DFT results

According to DFT (r2SCAN), FeIrAl$_2$ in P4/mmm, tetragonal has an ε$_2$^inter(3 eV) of 11 and an ε$_2$^inter(5 eV) of 9.4.
According to DFT (r2SCAN), YZrPt$_2$ in P2$_1$/m, monoclinic has an ε$_2$^inter(0.5 eV) of 81, an ε$_2$^inter(0.75 eV) of 60, an ε$_2$^inter(1 eV) of 40, an ε$_2$^inter(1.25 eV) of 25, an ε$_2$^inter(1.5 eV) of 14 and an ε$_2$^inter(2 eV) of 12.
At the DFT (r2SCAN) level, Zr$_3$Pd$_2$Al$_7$ in R$\bar{3}$m, rhombohedral shows an ε$_2$^inter(3 eV) of 17 and an ε$_2$^inter(5 eV) of 11.
At the DFT (r2SCAN) level, Sc6Pt5Zn in Immm shows an ε$_2$^inter(0.5 eV) of 121, an ε$_2$^inter(0.75 eV) of 47, an ε$_2$^inter(1 eV) of 22, an ε$_2$^inter(1.25 eV) of 14, an ε$_2$^inter(1.5 eV) of 9.2 and an ε$_2$^inter(2 eV) of 6.6.
At the DFT (r2SCAN) level, Cu$_{12}$Sb$_4$S$_{13}$ tetrahedrite shows an ε$_2$^inter(3 eV) of 9.5 and an ε$_2$^inter(5 eV) of 4.9.
According to DFT (r2SCAN), La$_2$RhZnIn in P2$_1$/m, monoclinic has an ε$_2$^inter(3 eV) of 12 and an ε$_2$^inter(5 eV) of 7.7.
According to DFT (r2SCAN), AuRhSnS3 in Cmcm has an ε$_2$^inter(3 eV) of 11 and an ε$_2$^inter(5 eV) of 7.3.
At the DFT (r2SCAN) level, Sc$_3$Co in Pnma, orthorhombic shows an ε$_2$^inter(3 eV) of 14 and an ε$_2$^inter(5 eV) of 5.3.
According to DFT (r2SCAN), ScPd6Ga2 in C2/m has an ε$_2$^inter(0.5 eV) of 69, an ε$_2$^inter(0.75 eV) of 48, an ε$_2$^inter(1 eV) of 26, an ε$_2$^inter(1.25 eV) of 19, an ε$_2$^inter(1.5 eV) of 19 and an ε$_2$^inter(2 eV) of 15.
According to DFT (r2SCAN), ScCu$_4$Ga in F$\bar{4}$3m, cubic has an ε$_2$^inter(3 eV) of 14 and an ε$_2$^inter(5 eV) of 7.8.
At the DFT (r2SCAN) level, Mg$_2$IrCu$_3$ in R$\bar{3}$m, rhombohedral shows an ε$_2$^inter(3 eV) of 9.0 and an ε$_2$^inter(5 eV) of 6.8.
According to DFT (r2SCAN), Co$_2$NiGe in I4/mmm, tetragonal has an ε$_2$^inter(3 eV) of 13 and an ε$_2$^inter(5 eV) of 7.5.